Simulation summary

With HSE06 ΔSCF, we obtain for an N atom (bonded to 3 Si at 1.71 to 1.83 Å; 6.3 Å from the defect's centre; 5.7 Å into the amorphous Si3N4 from the interface at the metal face (0001) of Al0.25Ga0.75N) at interstitial H (charge +1; 1.5 Å into the amorphous Si3N4 from the interface at the metal face (0001) of Al0.25Ga0.75N) in a stack of Si3N4 on the polar faces of Al0.25Ga0.75N (remark: atoms' shifts narrowly missed their lab check; one small model of the interface; includes this model's interface dipole) a core-level N 1s binding-energy shift (relative to the mean line inside the Al0.25Ga0.75N without the defect) of 0.43 eV. Calculations on a silicon–oxygen divacancy in orthorhombic Si2N2O (Cmc2_1) (charge -2, atom: N with 2 Si at 1.62 Å, 1.9 Å from the defect) with HSE06 ΔSCF on r2SCAN geometries (remark: such values missed their lab check) yield a core-level N 1s binding-energy shift (relative to the perfect crystal) of -4.20 eV.